formula; space group; functional; remark; result
Hf₂TiNiPd₃As₄; Pm, monoclinic; r2SCAN meta-GGA; -; "size of the Ni NMR quadrupolar coupling CQ 14.0 MHz; highest ν_NQR(Ni) 7.09 MHz"
C₂₆H₂₄Br₂CuN₄O₈; P-1, triclinic; HSE06 hybrid DFT; -; theoretical lowest direct bandgap 3.65 eV
MnH₂I₂; C2/m, monoclinic; r2SCAN+U+rVV10; -; "smallest hydrogen–hydrogen separation d_min 0.74 Å; distance between the nearest manganese and iodine atoms 2.92 Å"
Au(AsF₆)F; Imma, orthorhombic; r2SCAN meta-GGA; -; "dE_g/dP -29.8 meV/GPa; theoretical band-gap deformation potential dE_g/d ln V 0.15 eV; theoretical rate of change of the minimum vertical gap with the natural logarithm of volume -0.06 eV; logarithmic derivative of the magnetic moment with respect to volume -0.16; B 5.0 GPa"
LaMg₃P₃; P6₃/mmc, hexagonal; r2SCAN meta-GGA; -; "5d-projected electron count per La site in the occupied bands 2.0; 4f-projected electron count per La site in the occupied bands 0.2; lanthanum 4f band centre (filled states only, valence band top at zero) -1.14 eV; 3p-projected electron count per P site in the occupied bands 4.7; phosphorus 3p band centre (filled states only, valence band top at zero) -1.64 eV"
orthorhombic EuScO₃; -; r2SCAN meta-GGA; -; volume magnetization μ0M 1.11 T
HgAs2O6; P-31m; r2SCAN shifted to the HSE06 gap; -; "direct optical absorption onset E_onset at 1 μm⁻¹ 3.72 eV; theoretical absorption onset relative to the band gap 1.12 eV; direct optical absorption onset E_onset at 10 μm⁻¹ 4.58 eV; direct absorption coefficient at 589 nm 0.00 per μm; maximum theoretical PV efficiency for a 0.5-micrometer-thick absorber (direct absorption only) 0.5 %"
NaCO2Cl; C2/m; r2SCAN meta-GGA; -; "mean net atomic charge of Na from Bader analysis 0.89 e; mean net atomic charge of C from Bader analysis 2.40 e; mean net atomic charge of O from Bader analysis -1.22 e; mean net atomic charge of Cl from Bader analysis -0.86 e"
HfMn₂Ga₄; I4/mmm, tetragonal; r2SCAN meta-GGA; -; "smallest gallium–gallium separation d_min 2.52 Å; smallest manganese–manganese separation d_min 2.60 Å; distance between the nearest hafnium and gallium atoms 2.76 Å"
Zr₃PdO; Cmcm, orthorhombic; r2SCAN meta-GGA; -; "PDOS(EF) of zirconium 4d orbitals per eV per atom of Zr 0.68; PDOS(EF) of palladium 4d orbitals per eV per atom of Pd 0.19; PDOS(EF) of oxygen 2p orbitals per eV per atom of O 0.036"
PmHoO₂Te; P2₁/m, monoclinic; HSE06 hybrid DFT; 4f levels left out; theoretical bandgap 2.47 eV
PtAuZn; Amm2; r2SCAN meta-GGA; -; "volume-normalised absorption cross-section of a small spherical particle in water over 400–700 nm 18 μm²/μm³; volume-normalised absorption cross-section of a small spherical particle in water over 700–1350 nm 4.3 μm²/μm³"